First-principles data

| Compound | Symmetry | System | Theory | Result |
|---|---|---|---|---|
| La2TiFeO6 | P4/mmm | at 5 GPa | GGA-PBEsol | volume 11.1 Å³/atom |
| NiSe | P42/mmc | - | GGA-PBEsol | lowest optical phonon at the zone centre (negative if imaginary) 119.8 cm⁻¹ |